Computed values

Compound, Space group, Method, Calculated bandgap energy [eV]
TiCoAl5, P4/mmm, r2SCAN meta-GGA, 0.00
C11H15N3O3, P2_1, HSE06 hybrid DFT, 2.79
Al3PdSr3Si2, P-62m, r2SCAN meta-GGA, 0.00
Co6OF11, Amm2, HSE06 hybrid DFT, 2.66
CdHgS2, R3m, HSE06 hybrid DFT, 1.12
RhCu3F9, Cc, HSE06 hybrid DFT, 3.48
InScCs2Br6, R-3, HSE06 hybrid DFT, 3.14
WFeMg2O6, P2_1/c, HSE06 hybrid DFT, 2.34
C14H13N5O5S, P-1, HSE06 hybrid DFT, 3.37
PbCPH6Cl3, Pm, HSE06 hybrid DFT, 3.10
PbMn2O6, P-31m, HSE06 hybrid DFT, 2.21
phenacite-type ZnLiAsO4, -, HSE06 hybrid DFT, 5.19
WCu3O6, Pa-3, HSE06 hybrid DFT, 3.51
KFr3H4, Cmmm, HSE06 hybrid DFT, 2.60
C3H9NOSi, P21/c, HSE06 hybrid DFT, 5.83
Rb4U3O16As2, P2_1/m, HSE06 hybrid DFT, 4.00